DFT results

Compound  Symmetry  Method  Remark  E_mix (ref. InGa6P4Sb3 and InAl6P4Sb3, both Cm) [meV per atom]
InAl5GaP4Sb3  Cm, no. 8  vdW-DF-C09  doubtful: it includes the strain energy of another functional's geometry  6.821
InAl2Ga4P4Sb3  Cm, no. 8  vdW-DF-C09  doubtful: it includes the strain energy of another functional's geometry  -8.726